Task: estimate the MS-B86bl result for Ta4CoNi [F222] (remark: doubtful: it includes the strain energy of another functional's geometry).
Answer: total-energy difference E − E(ordered Cmme) -3.657 meV per atom